- baddeleyite-type hafnium(IV) oxide, V(O)–Sn(Hf) pair, on the O site with 3 Hf neighbours at a mean 2.08 Å, net spin 1 μB at charge -1 and 0 μB at charge -2: DD-r2SCAN (remark: the host also self-traps holes; such values missed their lab check) vertical optical emission energy, defect to valence band, charge -2 before capture 4.84 eV, vertical photoionization energy for hole emission from charge state -1 6.39 eV
- alpha-quartz SiO2 (P3221), vacancy of O, net spin 0 μB at charge +2 and 1 μB at charge +1: DD-r2SCAN (remark: one charge is never the lowest (negative U); such values missed their lab check) vertical PL energy, conduction band electron captured by the defect at q = +2 2.59 eV, Franck-Condon photoionization energy for electron release from charge +1 8.08 eV, vertical optical emission energy, defect to valence band, charge +1 before capture 2.50 eV, vertical photoionization energy for hole emission from charge state +2 7.99 eV